DFT results

compound	system	theory	remark	result
O3 at the β-Si3N4(0001) surface with F and NH densities of 6.0 and 6.0 per nm²	associative (non-dissociative) adsorption at 0.67 nm⁻²	HSE06-D3//r²SCAN+rVV10	not checked against measurements; the gap nearly closes, so it's sensitive to the cell and method	adsorption energy E_ads (negative = exothermic) -0.21 eV
HfCp2Cl2 adsorbed on α-cristobalite SiO2(101) with 2.4 OSiMe3 and 2.4 OH per nm²	coverage 0.61 per nm², intact	rev-vdW-DF2//r²SCAN+rVV10	not checked against measurements; distant slab atoms move, so it may depend on the cell's size; one of several forms of this termination	adsorption energy E_ads (negative = exothermic) -0.49 eV
HCl adsorbed on the bare (0001) facet of Ru	associative (non-dissociative) adsorption at 0.99 nm⁻²	rev-vdW-DF2	the same calculation in r2SCAN+rVV10 missed its lab check; at best metastable, as a reacted form is lower in r2SCAN+rVV10	adsorption energy E_ads (negative = exothermic) -0.36 eV
CpH adsorbed on Al-terminated θ-CuAl2(001)	-	rev-vdW-DF2	this method missed its lab check	E_ads (negative if bound) -1.52 eV; formation energy ΔEf with respect to gaseous CH4 and H2 4.48 eV
HCl on non-crystalline HfO2 with 6.7 F per nm²	associative (non-dissociative) adsorption at 0.84 nm⁻²	ωB97M-V//r²SCAN+rVV10	not checked against measurements; one small patch, and a learned potential made the glass; the surface is metastable, as it has a lower form; at best metastable, as a reacted form is lower in r2SCAN+rVV10	adsorption energy E_ads (negative = exothermic) -0.59 eV
MoBr4 adsorbed on I-precovered Mo(110) with 5.3 I atoms per nm²	simulation cell of 1.12 nm² in the surface plane	r²SCAN+rVV10//rev-vdW-DF2	the same calculation in rev-vdW-DF2 missed its lab check on clean surfaces; the layer rearranges into a higher form than its reference, and a lower one may exist	E_ads (negative if bound) -3.27 eV
HNEt2 adsorbed on bare α-Al2O3(0001)	coverage 0.73 per nm², intact	r²SCAN+rVV10	-	adsorption energy E_ads (negative = exothermic) -2.29 eV
Si(OEt)4 adsorbed on bare monoclinic ZrO2(-111)	associative (non-dissociative) adsorption at 0.75 nm⁻²	rev-vdW-DF2//r²SCAN+rVV10	not checked against measurements	adsorption energy E_ads (negative = exothermic) -2.74 eV
trifluoroacetylacetone (enol) adsorbed on bare CoSi2(111), ending in a Si-Co-Si trilayer	associative (non-dissociative) adsorption at 0.91 nm⁻²	vdW-DF2	not checked against measurements; distant slab atoms move, so it may depend on the cell's size	adsorption energy E_ads (negative = exothermic) -0.52 eV
Al(iPr)3 adsorbed on bare Cu(111)	associative (non-dissociative) adsorption at 0.67 nm⁻²	rev-vdW-DF2	the same calculation in r2SCAN+rVV10 missed its lab check	adsorption energy E_ads (negative = exothermic) -1.09 eV
C2H6 adsorption on Ge(100)-2×1 with a single H on each atom of every dimer	associative (non-dissociative) adsorption at 0.78 nm⁻²	rev-vdW-DF2//r²SCAN+rVV10	not checked against measurements	adsorption energy E_ads (negative = exothermic) -0.17 eV
MoCl3 adsorbed on Si-terminated tetragonal MoSi2(112)	-	rev-vdW-DF2	this method missed its lab check; some starts fell apart, so it may be short-lived	E_ads (negative if bound) -4.87 eV; E_form (ref. Mo(s), HCl(g), H2(g)) -3.78 eV
AlMe3 adsorbed on bare bixbyite Y2O3(111)	associative (non-dissociative) adsorption at 0.52 nm⁻²	HSE06-D3//r²SCAN+rVV10	not checked against measurements; counts from the monomer, though the vapour can be largely dimers	adsorption energy E_ads (negative = exothermic) -3.09 eV
H2S adsorbed on GaN(0001), with H on three in four of the top Ga atoms	associative (non-dissociative) adsorption at 0.95 nm⁻²	HSE06-D3//r²SCAN+rVV10	not checked against measurements; the slab has an unscreened polarization field	adsorption energy E_ads (negative = exothermic) -1.34 eV
Cl2 adsorbate on Si(111) with a complete Si–H termination layer	associative (non-dissociative) adsorption at 0.87 nm⁻²	rev-vdW-DF2//r²SCAN+rVV10	not checked against measurements; at best metastable, as a reacted form is lower in r2SCAN+rVV10	adsorption energy E_ads (negative = exothermic) -0.25 eV
cyclo[C(CHCH3)CHCHCHCH] adsorbed on Al-terminated RuAl(100) precovered with 7.4 Al per nm²	simulation cell of 1.07 nm² in the surface plane	r²SCAN+rVV10//rev-vdW-DF2	the same calculation in rev-vdW-DF2 missed its lab check on clean surfaces; an adsorbed state may be short-lived	E_ads (negative if bound) -2.24 eV; change in adsorption energy relative to the clean surface (positive = weaker binding) 0.39 eV
HfBr3 adsorbed on the Si-terminated HfSi(210) surface (b < c < a)	-	optB88-vdW//rev-vdW-DF2	the same calculation in rev-vdW-DF2 missed its lab check	E_ads (negative if bound) -3.98 eV; E_form (ref. Hf(s), HBr(g), H2(g)) -6.74 eV
SiCl4 on the Si-terminated C49-TiSi2(021) surface (a < c < b)	-	RPBE//rev-vdW-DF2	the same calculation in rev-vdW-DF2 missed its lab check	E_ads (negative if bound) 0.19 eV; energy of formation from HCl(g), SiH4(g) and H2(g) -2.56 eV
Hf(MeCp)2Me(OMe) adsorbed on Si0.5Ge0.5(100)-(2×1), with one H on each dimer atom	coverage 0.41 per nm², intact	rev-vdW-DF2//r²SCAN+rVV10	not checked against measurements; one random arrangement of the alloy	adsorption energy E_ads (negative = exothermic) -0.59 eV
O3 on fluorinated TiO2(101) (anatase) carrying 5.2 terminal F and 5.2 bridging F per square nanometre	associative (non-dissociative) adsorption at 0.86 nm⁻²	r²SCAN+rVV10	not checked against measurements	adsorption energy E_ads (negative = exothermic) -0.24 eV
EtOH adsorbed on bare MgO(100)	associative (non-dissociative) adsorption at 0.71 nm⁻²	ωB97M-V//r²SCAN+rVV10	-	adsorption energy E_ads (negative = exothermic) -0.74 eV
CF2 adsorbed on a bare GaAs(110) slab	associative (non-dissociative) adsorption at 0.74 nm⁻²	r²SCAN+rVV10	this method missed its lab check; a bond of the surface opens	adsorption energy E_ads (negative = exothermic) -1.31 eV
GaMe3 adsorbed on 4H-SiC(0001), with one H on each top Si atom	associative (non-dissociative) adsorption at 1.02 nm⁻²	ωB97M-V//r²SCAN+rVV10	not checked against measurements	adsorption energy E_ads (negative = exothermic) -0.43 eV
atomic Cl adsorbed on Al/Sc-terminated Al3Sc(111) precovered with 8.6 Cl per nm²	simulation cell of 1.16 nm² in the surface plane	optB88-vdW//rev-vdW-DF2	the same calculation in rev-vdW-DF2 missed its lab check on clean surfaces	E_ads (negative if bound) -3.52 eV; change in adsorption energy relative to the clean surface (positive = weaker binding) 0.50 eV